Computed values

Formula  Symmetry  Theory  Compression modulus [GPa]
ScPt2In  Fm-3m  r2SCAN meta-GGA  158
Pd4H3  Pm-3m  DFT-LDA  218
GaGe$_2$As  Pmn2$_1$, #31  r2SCAN meta-GGA  70
CoPdGe (cobalt palladium germanide)  Cmcm, #63  r2SCAN meta-GGA  160